{"formula": "hexagonal Nb2Cu3Al", "sg": "P6_3/mmc, #194", "xc": "GGA-PBEsol", "elastic constant C13 [GPa]": 138.2, "elastic constant C33 [GPa]": 265.5, "elastic constant C44 [GPa]": 78.72, "largest spin moment on one atom [μB]": 0.229, "Poisson's ratio (Hill average)": 0.332, "longitudinal speed of sound in a polycrystal [km/s]": 5.735}
{"formula": "trigonal NiAuAgIn2", "sg": "P3m1, #156", "case": "Ag(i)^{0} center, simulation box of 30 atoms", "xc": "LDA", "density of states within about 0.4 eV of the Fermi level [states/eV per atom]": 0.501}
{"formula": "tetragonal MoPd7 (100)", "sg": "I4/mmm, #139", "case": "film 7.8 angstroms in thickness", "xc": "GGA-PBEsol", "density of states within about 0.2 eV of the Fermi level [states/eV per atom]": 0.985}
{"formula": "Mn3B2", "sg": "P4/mbm", "case": "(101) surface, 6.4 Å film", "xc": "r²SCAN", "remark": "doubtful", "work function [eV]": 4.3}
{"formula": "rhombohedral Pd4Se5S3", "sg": "R3, #146", "xc": "GGA-PBEsol", "formation energy [eV/atom]": -0.3}
{"formula": "tetragonal MgC2 (magnesium dicarbide)", "sg": "P4_2/mnm, #136", "case": "Be(Mg) center, 6.25% Be doping", "xc": "r2SCAN+rVV10", "remark": "doubtful: the cell's symmetry or starting geometry may have kept it from a lower structure", "calculated widest gap near the Fermi level [eV]": 2.806, "calculated gap between filled and empty levels [eV]": 2.806}
{"formula": "LiZr3", "sg": "I4/mmm", "case": "Hf substituting for Li, 1 in 8", "xc": "r²SCAN", "density of states within about 0.4 eV of the Fermi level [states/eV per atom]": 1.049}
{"formula": "orthorhombic Sr2HfTe4 (010)", "sg": "Pbam, #55", "case": "film 13.1 angstroms in thickness", "xc": "r²SCAN", "surface energy [J/m2]": 0.5}